According to r2SCAN+rVV10, YAcSeS2 (Cmc21) has a formation enthalpy of -2.46 eV per atom.
At the r2SCAN level, KOH (Cmc21) shows a formation enthalpy of -1.44 eV per atom. Experiment gives KOH (monoclinic, P21/m) a formation enthalpy of -424.7 kJ/mol (298.15 K).
According to r2SCANh, BaTiO3 (Amm2) has a formation enthalpy of -3.43 eV per atom. Experiment gives BaTiO3 (P4mm) a formation enthalpy of -1659.8 kJ/mol (298 K).
According to r2SCAN, BaCd (Pm-3m) has a formation enthalpy of -0.35 eV per atom.
According to r2SCAN, Nd3Tm3AuBi2 (P-62m) has a formation enthalpy of -0.80 eV per atom.
At the r2SCAN level, Sr2PtGeO6 (I4/m) shows a formation enthalpy of -2.03 eV per atom.
According to r2SCAN, BaCoO3 (P212121) has a formation enthalpy of -1.92 eV per atom.
At the r2SCAN level, MnCoGa2 (I4/mmm) shows a formation enthalpy of -0.18 eV per atom.
According to PBE, Ta2OsB2 (P4/mnc) (no spin) has a formation enthalpy of -0.65 eV per atom.
According to r2SCAN, CuNb4N5 (P-6m2) (no spin) has a formation enthalpy of -0.97 eV per atom.
At the r2SCAN level, TlNiCoS2 (I-4m2) shows a formation enthalpy of -0.41 eV per atom.
At the HSE06 level, Rb2Mg2O3 (I213) shows a formation enthalpy of -1.77 eV per atom.
According to r2SCAN, Ho3In2 (I4/mcm) (no spin) has a formation enthalpy of -0.56 eV per atom.
At the r2SCAN level, LiFePt2 (P4/mmm) shows a formation enthalpy of -0.44 eV per atom.
At the r2SCAN level, LiBiF6 (P42/m) shows a formation enthalpy of -2.31 eV per atom.
At the r2SCAN level, La2Pt2O5 (P42/m) shows a formation enthalpy of -2.38 eV per atom.
At the r2SCAN+U level, RbK2Mn2F7 (I4/mmm) shows a formation enthalpy of -3.02 eV per atom.
According to r2SCAN, Ti4Ni3Cu (Pmm2) has a formation enthalpy of -0.29 eV per atom.
At the r2SCAN level, BaThBr6 (Pmma) shows a formation enthalpy of -2.15 eV per atom.
At the r2SCAN level, WMo2B2 (P4/mbm) shows a formation enthalpy of -0.36 eV per atom.
According to PBE, KCu4S3 (P4/mmm) has a formation enthalpy of -0.41 eV per atom.
At the r2SCAN+rVV10 level, AgSn3Te4 (Pm-3m) shows a formation enthalpy of -0.20 eV per atom.
At the r2SCAN level, Mg3UN4 (I4/mmm) shows a formation enthalpy of -1.31 eV per atom.
At the r2SCAN level, LaIr3In4 (P4/mmm) shows a formation enthalpy of -0.45 eV per atom.
At the r2SCAN+rVV10 level, MnGa2 (C2/m) shows a formation enthalpy of -0.10 eV per atom.
At the r2SCAN level, K6Cu2O5 (C2/m) shows a formation enthalpy of -1.16 eV per atom.
At the r2SCAN level, Al3BO6 (P-1) shows a formation enthalpy of -3.01 eV per atom.
At the r2SCAN level, Nb3CN2 (P63/mcm) shows a formation enthalpy of -1.07 eV per atom.
At the PBE level, BeB2O4 (Pc) shows a formation enthalpy of -2.45 eV per atom.
According to r2SCAN, Zr6O (P-31m) has a formation enthalpy of -0.86 eV per atom.
According to PBE, MnOs (P63/mmc) has a formation enthalpy of 0.06 eV per atom.
At the r2SCAN level, BiOsO4 (Cmcm) shows a formation enthalpy of -1.23 eV per atom.